compound; symmetry; system; functional; remark; change in work of separation per Cr solute atom vs. the undoped crystal, without surface relaxation [eV]; ideal cleavage strength (rigid separation, estimated at the opening where the PBEsol stress peaks) [GPa]; relative change in peak traction with respect to the pure crystal, estimated at the PBEsol peak opening [%]
Co; P6_3/mmc; (0001) cleavage with Cr replacing Co atoms at the fracture plane, 4.78 Cr per nm² or 1 per 4 primitive cells of the plane, neutral cell, cut between atomic planes 1.98 Å apart; r²SCAN on rescaled PBEsol geometries; not checked against measurements; -0.17; 32.4; -6.6